Computed values

| Crystal | Symmetry | Case | Theory | Remark | Result |
|---|---|---|---|---|---|
| NiSi | - | thin (100)-oriented layer, t ≈ 8 Å, outermost Si atoms replaced with Al | PBE | - | near-Fermi-level density of states (DOS, window half-width ≈ 0.2 eV) 0.573 states/eV per atom |
| Nb2Mo3 | I4/mmm | (110) surface, 9.0 Å film | r2SCAN | - | near-Fermi-level density of states (DOS, window half-width ≈ 0.2 eV) 0.722 states/eV per atom |
| NiAuSn8 | C222 | - | PBE | - | near-Fermi-level density of states (DOS, window half-width ≈ 0.2 eV) 0.424 states/eV per atom |
| NiCoSi₂ (100) surface | P2₁, monoclinic | slab thickness = 8.8 Å | PBE | - | near-Fermi-level density of states (DOS, window half-width ≈ 0.2 eV) 0.564 states/eV per atom |
| GaSb (100) surface | I-4m2, tetragonal | slab thickness = 8.3 Å | PBEsol | - | near-Fermi-level density of states (DOS, window half-width ≈ 0.2 eV) 0.378 states/eV per atom |
| Au₃Pd (100) surface | I4/mmm, tetragonal | slab thickness = 6.1 Å | WC | - | near-Fermi-level density of states (DOS, window half-width ≈ 0.2 eV) 0.342 states/eV per atom |
| Co₃IrRu (110) surface | I4mm, tetragonal | slab thickness = 3.7 Å | PBEsol | - | near-Fermi-level density of states (DOS, window half-width ≈ 0.2 eV) 1.533 states/eV per atom; electron spin polarization in an energy window around E_F -37.77 %; largest atomic spin magnetic moment 1.786 μB |
| MoTaN₂ (10-10) surface | P-3m1, trigonal | slab thickness = 9.9 Å | LDA | - | near-Fermi-level density of states (DOS, window half-width ≈ 0.2 eV) 0.394 states/eV per atom |
| Cu2Sb-type AlMnGe (001) surface | P4/nmm, tetragonal | slab thickness = 11.7 Å | r2SCAN | - | near-Fermi-level density of states (DOS, window half-width ≈ 0.2 eV) 0.612 states/eV per atom; electron spin polarization in an energy window around E_F 7.98 %; largest atomic spin magnetic moment 3.011 μB |
| Sn₂Ti₃Sb₂ | C2/m, monoclinic | - | PBE+SOC | - | near-Fermi-level density of states (DOS, window half-width ≈ 0.2 eV) 0.843 states/eV per atom |
| ordered W₀.₅Mo₀.₅N | P3m1, trigonal | - | LDA | - | near-Fermi-level density of states (DOS, window half-width ≈ 0.2 eV) 0.329 states/eV per atom; polycrystalline shear modulus in the Voigt-Reuss-Hill approximation 239.9 GPa; Hill Young's modulus E_H 602.9 GPa; C11 691.2 GPa; C12 261.6 GPa; C13 243.6 GPa |
| NbH (001) surface | I4/mmm, tetragonal | slab thickness = 5.9 Å | LDA | - | near-Fermi-level density of states (DOS, window half-width ≈ 0.2 eV) 0.988 states/eV per atom |
| Hf2Ag | I4/mmm | - | r2SCAN | - | near-Fermi-level density of states (DOS, window half-width ≈ 0.2 eV) 0.354 states/eV per atom; Fermi velocity averaged over the Fermi surface 5.052 10⁵ m/s |
| Hf3Ge2 | P4/mbm | (100) surface, 10.7 Å film | MS2 | - | near-Fermi-level density of states (DOS, window half-width ≈ 0.2 eV) 0.822 states/eV per atom |
| 1T-TaS2 | P-3m1 | sheet, 1 layer | WC | - | near-Fermi-level density of states (DOS, window half-width ≈ 0.2 eV) 0.495 states/eV per atom |
| Cu3Au-type PtCu₃ (111) surface | - | slab thickness = 4.2 Å | PBE | doubtful | near-Fermi-level density of states (DOS, window half-width ≈ 0.2 eV) 0.457 states/eV per atom |